r²SCAN predicts that CsNaCdO₂ [C2/m, #12] has a mean distance from Cs to its nearest neighbour of 2.879 Å. r²SCAN gives CsRbNa2Cd2O4 [Cm] a mean distance from Cs to its nearest neighbour of 2.786 Å and a mean distance from Rb to its nearest neighbour of 2.802 Å.